Simulation summary

Pt11Zn5 (space group P2/m); DFT (r2SCAN); heat of formation -0.40 eV/atom
BaLaRh2Si2 (space group P4mm); r2SCAN+rVV10; heat of formation -0.87 eV/atom